We ran r2SCAN on a Zn atom (bonded to 5 O; to 6 O without the defect; 2.33 Å from the defect) at an O vacancy (charge 0; the missing O was bonded to 4 Zn; nearest metals Zn at 1.4 Å, Zn at 1.6 Å, Zn at 1.7 Å, Zn at 2.3 Å and Zn at 3.1 Å) in amorphous ternary oxide containing indium and zinc in a mole ratio of 1 to 2 (remark: such values missed their lab check; a learned potential made the glass; the sign means little, as η is near 1) and found that its zinc-67 quadrupolar coupling C_Q is -15.3 MHz and its η$_Q$ is 0.93.
When a Zn atom (bonded to 4 O at 1.94 to 2.02 Å) in amorphous In-Zn oxide (In:Zn = 1:3) (defect-free, quenched sample 5) is calculated with r2SCAN (remark: such values missed their lab check; a learned potential made the glass), the zinc-67 quadrupolar coupling C_Q is 14.1 MHz and the η$_Q$ is 0.87.